DFT results

Within r2SCAN+U, NdMnO4 (I41/amd, No. 141) is found to have an electron mass (in the ab plane) of 10 m_e and an electron mass (along c) of 4.4 m_e. YCuSi2 (Cmcm) was studied in r2SCAN, where its shear modulus equals 69.7 GPa, its Young's modulus equals 174 GPa, its Poisson ratio equals 0.25, its density equals 5.15 g/cm³, its hydrostatic bulk modulus equals 112 GPa and its universal anisotropy index equals 0.18. Within r2SCAN+rVV10, CsAu3Se2 (P-3m1, No. 164) is found to have a shear modulus of 8.0 GPa, a Young's modulus of 21.1 GPa, a Poisson ratio of 0.32, a density of 8.33 g/cm³, a hydrostatic bulk modulus of 18.4 GPa and a universal anisotropy index of 3.5. Within r2SCAN, wurtzite beryllium telluride (P63mc, No. 186) is found to have an electron density of states mass of 1.4 m_e, an effective density of conduction states at 300 K of 4.2e+19 per cm³, a distance to the next conduction band of 0.70 eV, a hole mass of 0.60 m_e, a hole density of states mass of 0.96 m_e and an effective density of valence states at 300 K of 2.4e+19 per cm³. Within r2SCAN, Y2Pd3Ga5 (Cmc21) is found to have an electrons per atom (filled shells, Ga 4p) of 2.1 and a band centre from the Fermi level (filled shells, Ga 4p) of -3.02 eV. Within r2SCAN, Sc3Ir2Zn3 (P-62m, No. 189) is found to have a plasma frequency of 4.28 eV, a rms Fermi velocity of 4.06 ×10⁵ m/s, a resistivity times mean free path of 11.9 ×10⁻¹⁶ Ω m², a lowest plasma frequency of 3.91 eV, a highest plasma frequency of 4.46 eV and a resistivity times mean free path along best axis of 11.4 ×10⁻¹⁶ Ω m². La3ZnIn2 (P4/mmm) was studied in r2SCAN, where its mean Bader basin volume (La) equals 26.1 Å³, its mean Bader basin volume (Zn) equals 27.2 Å³ and its mean Bader basin volume (In) equals 35.6 Å³. Within r2SCAN, Ca7Al10 (R-3m, No. 166) is found to have a unscreened plasma energy of free electrons of 2.67 eV, a least unscreened plasma energy over polarisations of 2.49 eV, a lowest plasmon of 12.24 eV, a plasmonic quality −ε1/ε2 at 633 nm of 0.12, a sunlight absorbed by an opaque piece of 41 % and a daylight through a 10 nm film of 24 %.